First-principles data

Formula  Case  Functional  Remark  Result
a C vacancy with added 3 H near the interface of SiO2 on the polar faces of 4H-SiC  3.8 Å into the 4H-SiC from interface 1, the Si face, (0001), of 4H-SiC against SiO2  r2SCAN  one site in one model; one charge is only metastable; the same calculation in HSE06 missed its lab check  +3/+1 CTL referenced to the 4H-SiC VBM -0.48 eV; +2/+1 CTL referenced to the 4H-SiC VBM -1.51 eV
interstitially incorporated H close to where the Al2O3 film meets the 4H-SiC(0001) substrate  2.4 Å into the amorphous Al2O3 from interface 2, the C face, (000-1), of 4H-SiC against Al2O3, bonded to 1 O at charge +1, bonded to 2 Al at charge -1  HSE06  one site in one model; its depth differs with its charge; this method missed its lab check  +1/-1 CTL referenced to the 4H-SiC VBM 1.79 eV; energy of the 4H-SiC CBM above the +1/-1 transition level 1.35 eV; E(+1/-1) − E_V, with E_V of amorphous Al2O3 4.01 eV; E_CBM(a-Al2O3) − ε(+1/-1) 1.43 eV